DFT results

crystal  symmetry  case  functional  remark  result  experiment
Na₂MgB₄N₄H₂₀  I4₁/a  electrons  r2SCAN + spin-orbit coupling  -  highest power factor over relaxation time (300 K) 4.6 ×10¹⁰ W/(m K² s); highest power factor over relaxation time (600 K) 11 ×10¹⁰ W/(m K² s); highest power factor over relaxation time (900 K) 15 ×10¹⁰ W/(m K² s)  -
YAlSi  Cmcm  holes  r2SCAN + spin-orbit coupling  The undoped crystal's own electrons and holes change the coefficient by 10 μV/K or more up to 10²¹ per cm³ at 300 K, up to 10²¹ at 600 K and up to 10²¹ at 900 K, and the second set's often at heavier doping and lower temperature too. Those values hang on the overlap, and on giving electrons and holes the same relaxation time. r2SCAN can close a real gap  highest power factor over relaxation time (300 K) 0.70 ×10¹⁰ W/(m K² s); highest power factor over relaxation time (600 K) 2.0 ×10¹⁰ W/(m K² s); highest power factor over relaxation time (900 K) 3.2 ×10¹⁰ W/(m K² s)  -
Na₃TaF₈  C2/c  holes  r2SCAN + spin-orbit coupling  The holes are so heavy that they may hop rather than move in bands, which the calculation assumes  highest power factor over relaxation time (300 K) 4.4 ×10¹⁰ W/(m K² s); highest power factor over relaxation time (600 K) 3.8 ×10¹⁰ W/(m K² s); highest power factor over relaxation time (900 K) 3.3 ×10¹⁰ W/(m K² s)  -
Be₃Mn₄Ge₃O₁₂Se  P4̄3n  -  r2SCAN+U  without LO-TO splitting  highest zone-center phonon frequency 879 cm⁻¹  -
Ag3Ga2AlSe6  I-4  -  r2SCAN  without LO-TO splitting  highest zone-center phonon frequency 358 cm⁻¹  -
Zr₂TiNi₃PdAs₄  Pm  -  HSE06 + spin-orbit coupling  -  undoped Seebeck coefficient (best conducting, 300 K) 6 μV/K; undoped Seebeck coefficient (best conducting, 600 K) 14 μV/K; undoped Seebeck coefficient (best conducting, 900 K) 24 μV/K; undoped Seebeck coefficient (second, 300 K) -7 μV/K; undoped Seebeck coefficient (second, 600 K) -33 μV/K; undoped Seebeck coefficient (second, 900 K) -57 μV/K  -
BaNb₂O₆  Pbam  -  r2SCAN  -  mean phonon frequency (Ba) 93 cm-1; mean phonon frequency (Nb) 249 cm-1; mean phonon frequency (O) 416 cm-1  -
La₃AsO₆  Cmc2₁  -  HSE06  -  electronic permittivity 3.78; refractive index 1.94; birefringence 0.043; reflectance below the gap 0.103; electronic polarisability 19.5 Å³ per formula unit  -
CrP2O8  C2/c  at 600 K  r2SCAN  -  lattice thermal conductivity (a) 4.2 W/(m K); lattice thermal conductivity (b) 2.9 W/(m K); lattice thermal conductivity (c) 2.0 W/(m K)  -
GeSeS  Pmm2  at 600 K  r2SCAN+rVV10  -  median speed (heat carriers along the best direction) 3.8 km/s; median lifetime (heat carriers along the best direction) 4.6 ps  -
CuAu-ordered Ga2AsP  P-4m2  at 300 K  r2SCAN  -  lattice thermal conductivity (a) 48 W/(m K); lattice thermal conductivity (b) 48 W/(m K); lattice thermal conductivity (c) 40 W/(m K)  GaP0.5As0.5 (alloy, F-43m): thermal conductivity 0.14 W/(cm K) (polycrystal, 273 K, Te-, Se- or Si-doped, n = 2-4e18 cm-3)
CaGa₂O₄  Ama2  -  r2SCAN  -  formation energy -2.41 eV per atom  -
FeB-type HfSi  Pnma  -  r2SCAN  -  vibrational free energy (50 K) 44 meV/atom; vibrational free energy (100 K) 41 meV/atom; vibrational free energy (200 K) 27 meV/atom; vibrational free energy (298 K) 4 meV/atom; vibrational free energy (600 K) -108 meV/atom; vibrational free energy (1000 K) -315 meV/atom  -
double perovskite Gd₂MgIrO₆  -  -  PBEsol+U  -  strongest infrared line 441 cm-1; strongest infrared line's intensity 1001 km/mol; total infrared intensity 8009 km/mol; highest polar longitudinal frequency 651 cm-1  -
W₂B  I4/mcm  W 4f core level, reference: tungsten, in space group 229  r2SCAN  -  binding energy from the Fermi level 31.30 eV; binding energy shift -0.10 eV; initial state part of the shift 0.00 eV; screening part of the shift -0.09 eV  -
Bi2OS2  C2/m  at 300 K  r2SCAN+rVV10  -  lattice thermal conductivity 2.3 W/(m K); isotopically pure lattice thermal conductivity 2.3 W/(m K); lattice thermal conductivity in 100 nm grains 1.9 W/(m K); lattice thermal diffusivity 1.4 mm²/s; isochoric heat capacity 1.61 MJ/(m³ K); heat capacity weighted anharmonic linewidth percent of frequency 4.1  -